DFT results

r2SCAN+rVV10 gives a surface O atom (bonded to Zn, and to Si of the adsorbate; accepting an H bond from O; 0.7 Å above the adsorbate-free surface's top heavy atom) beside reacted Si2Cl6 (split into Cl5Si2 (on O) and Cl (on Zn)) on hydroxylated wurtzite ZnO(0001), with 5.6 bridging OH per nm² (coverage 0.92 per nm²) (remark: the slab has an unscreened polarization field; other products may be lower) a bond length O-Zn of 1.98 Å, a bond length O-Si (to the adsorbate) of 1.57 Å and a hydrogen-bond length from H to its acceptor (accepted from O) of 1.77 Å.